Computed values

Crystal, Symmetry, Case, Functional, Remark, Substitution energy [eV]
Y2Ni2O7, Fd-3m, "sulfur incorporated on the oxygen sublattice (S_O) (next to 2 Ni), substitution level 1/28", r²SCAN, doubtful, 3.25